Calculated properties

Crystal & Theory & Remark & Energy change on exchange with a surface atom [eV] \\
\hline
single Pt adatom on Cu(100) with both in-plane lattice constants reduced by 1.5% & r2SCAN+rVV10 & - & -0.559 \\
Mo/Ti(0001) (single adatom, 3% biaxial tensile strain) & PBEsol & functionals disagree on its spin & -0.904 \\
isolated Co adatom on Ta(110) with 25% Ir in the top layer & r2SCAN+rVV10 & the added element's arrangement is assumed & 0.821 \\
isolated Mo adatom on Mo(110) with in-surface Ir at a concentration of 1/4 ML & r2SCAN+rVV10 & the added element's arrangement is assumed & -0.434 \\